Simulation summary

Q: What does r²SCAN give for Sr2Pd4In3Sb (P-4m2)?
A: The unscreened Drude plasma frequency ħω_p is 4.24 eV, the lowest of the three principal unscreened plasma energies is 2.64 eV, the lowest plasmon energy is 10.58 eV, the plasmonic quality factor −ε_1/ε_2 at 633 nm is 1.3, the percentage of solar radiation absorbed by an opaque slab is 32 % and the luminous transmittance of a 10 nm thick film is 43 %.

Task: estimate the r²SCAN result for CaBeB₂O₅ (P2₁/c).
Answer: modulus of rigidity (G) 66.2 GPa, elastic modulus (E) 151 GPa, Poisson's ratio 0.14, density 3.06 g cm⁻³, inverse volume compressibility 54.4 GPa and A^U 1.9

Task: estimate the r²SCAN result for Rb₂AlTe₃O₁₂ (R3̄m).
Answer: mean Bader charge on rubidium atoms 0.91 e, mean Bader charge on aluminum atoms 2.61 e, mean Bader charge on tellurium atoms 3.50 e and mean Bader charge on oxygen atoms -1.24 e

Q: What does r²SCAN give for Zr2Ag2Al (Cmmm)?
A: The wavelength of the dip in R(λ) is 570 nm and the R_min at the reflectivity dip is 53 %.